We ran DFT-HSE06 on KMo₂O₄ in P1̄ and found that its computed band-gap energy is 1.06 eV.
When LiBeP in R3m is calculated with DFT-r2SCAN, the computed band-gap energy is 1.59 eV.
We ran DFT-PBEsol on NiAs-type ScTe in P6₃/mmc and found that its computed band-gap energy is 0.00 eV.
We ran DFT-r2SCAN on Ni₁₁BeGe₄ in I4₁/amd and found that its computed band-gap energy is 0.00 eV.
We ran DD-r2SCANH with spin-orbit coupling on CsVO₃ in Pbcm and found that its computed band-gap energy is 6.44 eV. Measurements on it find an optical gap of 3.4 eV (approximate absorption edge).
We ran DD-RSH-CAM with spin-orbit coupling on RbTaO₃ in R3m and found that its computed band-gap energy is 4.79 eV.
When Rb₃Sc(PO₄)₂ in P3̄m1 is calculated with G0W0 with spin-orbit coupling, the computed band-gap energy is 7.96 eV.
When Sr₂AgSb in Fm3̄m is calculated with DFT-HSE06, the computed band-gap energy is 0.28 eV.
When Hf₆CCl₁₂ in R3̄ is calculated with DFT-HSE06, the computed band-gap energy is 1.09 eV.
We ran rev-vdW-DF2 on WFeGe in F-43m and found that its computed band-gap energy is 0.20 eV.
When LuCl3 in R-3c is calculated with DFT-HSE06, the computed band-gap energy is 6.23 eV.
When Cs8TlPb6BiO12 in R3 is calculated with DFT-HSE06, the computed band-gap energy is 2.18 eV.
When CaGeSeO6 in P-6c2 is calculated with DD-r2SCANH with spin-orbit coupling, the computed band-gap energy is 6.33 eV.
When B₂₂P₄S₃ in C2/m is calculated with DFT-r2SCAN, the computed band-gap energy is 2.27 eV.
We ran DFT-HSE06 on Na₅Al(PO₄)₂F₂ in P3̄ and found that its computed band-gap energy is 6.68 eV.
We ran DFT-HSE06 on NaAg₃Ti₂Se₆ in P1 and found that its computed band-gap energy is 1.09 eV.
We ran DFT-HSE06 on NiP₄F₁₂ in I4̄3m and found that its computed band-gap energy is 6.31 eV.
We ran DD-r2SCANH on LiMg₆ScO₈ in Fm3̄m and found that its computed band-gap energy is 8.62 eV.
When NiCr2O7 in I41/a is calculated with r2SCAN+U, the computed band-gap energy is 2.29 eV.
When Na₄Cd₃V₃O₁₂Cl in P4̄3n is calculated with DFT-HSE06, the computed band-gap energy is 5.00 eV.
When YPS in Pnma is calculated with DFT-HSE06, the computed band-gap energy is 0.88 eV.
We ran r2SCANh on BC8 C and found that its computed band-gap energy is 3.40 eV. Experiment gives C (phase not stated) a band gap of 5.2 eV.
When CaMg3Ti4O12 in R3 is calculated with DFT-HSE06, the computed band-gap energy is 5.23 eV.
We ran r2SCAN+rVV10 on SnSb₂ in Cmmm and found that its computed band-gap energy is 0.00 eV.
When PbLaInTe3 in Imm2 is calculated with DFT-HSE06, the computed band-gap energy is 0.88 eV.
We ran DFT-HSE06 on SiF in P3̄m1 and found that its computed band-gap energy is 1.30 eV.
When TlBiS₂ in R3̄m is calculated with r2SCAN+rVV10, the computed band-gap energy is 0.60 eV. As measured, TlBiS2 (R-3m) has a band gap of 0.4 eV.
We ran DFT-HSE06 on ZnSn(BO₃)₂ in R3̄ and found that its computed band-gap energy is 5.17 eV.
We ran DFT-r2SCAN on Os2VSi in Fm-3m and found that its computed band-gap energy is 0.00 eV.
We ran DFT-HSE06 on (SF3)(BF4) in P212121 and found that its computed band-gap energy is 7.52 eV.
We ran DFT-HSE06 on CuV3O8 in P-1 and found that its computed band-gap energy is 2.41 eV.
We ran r2SCANh on Zn₂P₂S in I4̄m2 and found that its computed band-gap energy is 2.40 eV.